Simulation summary

- FePtP4 (P21/c): DFT-r2SCAN mean atomic volume 14.7 Å³/atom
- Zr<sub>4</sub>Ni<sub>4</sub>Pb<sub>3</sub>Bi (#121): DFT-r2SCAN mean atomic volume 19.9 Å³/atom
- KSnSb (#186): r2SCAN+rVV10 calculated Kane parameter E<sub>p</sub> for the transition across the lowest direct bandgap 1.64 eV
- LaI<sub>2</sub> (#139): phonons alone in r2SCAN, at 300 K electron λ<sub>mfp</sub> (300 K, r2SCAN) 6.4 nm
- Nd<sub>3</sub>AgSiS<sub>7</sub> (#173): r2SCAN+rVV10 mean atomic volume 21.9 Å³/atom
- MgRh<sub>4</sub>Ir<sub>4</sub> (#139): r2SCAN, from the optical spectrum free-carrier plasma energy 3.62 eV
- LuCuSe<sub>2</sub> (#156): DFT-HSE06 calculated bandgap 2.08 eV
- Na<sub>3</sub>CuGeS<sub>4</sub> (#5): rev-vdW-DF2 ΔE<sub>f</sub> -0.78 eV atom⁻¹
- CsZnSb<sub>2</sub> (#14): DFT-HSE06 calculated bandgap 0.80 eV
- Sr<sub>2</sub>HfSnO<sub>6</sub> (#14): DFT-r2SCAN ρ 7.01 g/cm^3, energy relative to the most stable decomposition products 7 meV/atom, cohesive energy 6.10 eV atom⁻¹
- Ba<sub>3</sub>H<sub>2</sub>TeI<sub>2</sub> (#107): DFT-r2SCAN calculated bandgap 2.05 eV
- Cs<sub>2</sub>TlAsI<sub>6</sub> (#148): DFT-HSE06 calculated bandgap 1.14 eV
- Ca<sub>2</sub>RuH<sub>4</sub> (#139), temperature: 600, bands: hse06, doping: 21: Boltzmann transport in two models of scattering (r2SCAN's bands fitted to HSE06's, with spin-orbit coupling) two-signed S(600 K) -139 μV K⁻¹
- Ca<sub>2</sub>RhH<sub>5</sub> (#107): r2SCAN with independent particles and r2SCAN's gap, at long wavelengths IPA birefringence Δn(0) in the static limit 0.520, index of refraction n(λ → ∞) at the independent-particle level 2.67
- ThCoAl (#12): DFT-PBEsol transport spin polarisation P<sub>t</sub> (negative for minority spin) 0.0 %
- Cd<sub>2</sub>P<sub>2</sub>Se<sub>6</sub> (#148): r2SCAN+rVV10 ρ 5.08 g/cm^3, energy relative to the most stable decomposition products -85 meV/atom, cohesive energy 3.00 eV atom⁻¹ [observed: density = 5.2 g/cm³ (rhombohedral, calculated from X-ray cell)]
- RbTlO2 (R-3m), carriers: electrons, per-atom: 0.1: DFT-PBEsol superconducting transition temperature at a doping of 0.1 electrons per atom 5.2 K, T<sub>c</sub> (anisotropic, 0.1 e⁻/atom doping) 5.3 K, electron-phonon coupling constant λ at a doping of 0.1 electrons per atom 0.60, logarithmic moment ω<sub>log</sub> of the Eliashberg function at a doping level of 0.1 e⁻/atom 20.5 meV
- Cs<sub>3</sub>Ge<sub>2</sub>Br<sub>9</sub> (#156): r2SCAN+rVV10 with independent particles and HSE06's gap IPA optical dielectric constant 5.01, difference in optical absorption threshold between polarizations 0.00 eV, maximum theoretical power conversion efficiency (PCE) of a solar absorber layer 50 nm thick 14.0 %, optical absorption coefficient α at 589 nm 5.86 per μm
- AgInSiTe<sub>4</sub> (#63): DFT-HSE06 calculated bandgap 0.00 eV
- Pb<sub>3</sub>Sb<sub>2</sub>Te<sub>6</sub> (#10): r2SCAN+rVV10 ΔE<sub>f</sub> -0.30 eV atom⁻¹
- KLi<sub>2</sub>LaF<sub>6</sub> (#123): DFT-r2SCAN magnetic moment per atom 0.00 μ_B/atom
- BiRhS (#198): DFT-r2SCAN magnetic moment per atom 0.00 μ_B/atom
- CsLuF<sub>4</sub> (#63): r2SCAN+rVV10 static relative permittivity 6.2
- LiCu<sub>3</sub>S<sub>8</sub> (#12): DFT-r2SCAN transparency bandwidth above the lowest plasmon energy 0.39 eV, spectral width of the hyperbolic region 0.03 eV, CIELAB chroma 42, perceptual lightness L* 52, a* value 40, CIE 1976 colour parameter b* 12
- Cd(SCN)<sub>2</sub> (#12): r2SCAN+D4 static relative permittivity 9.5
- ThSi2As4 (Cccm): DFT-r2SCAN mean atomic volume 23.8 Å³/atom
- Ba<sub>2</sub>NI (#166): r2SCAN+rVV10 magnetic moment per atom 0.00 μ_B/atom
- Tl<sub>2</sub>PdCl<sub>4</sub> (#123): r2SCAN+rVV10 magnetic moment per atom 0.00 μ_B/atom
- Rb2NaSc(BO3)2 (P-3m1, no. 164): DFT-HSE06 static relative permittivity 8.9
- HoCuGeCl6 (R3): DFT-r2SCAN ΔE<sub>f</sub> -1.55 eV atom⁻¹
- NaZn<sub>2</sub>ScS<sub>4</sub> (#156): DFT-r2SCAN magnetic moment per atom 0.00 μ_B/atom
- Hg(NH<sub>2</sub>)Cl (#51): vdW-DF3-opt2 magnetic moment per atom 0.00 μ_B/atom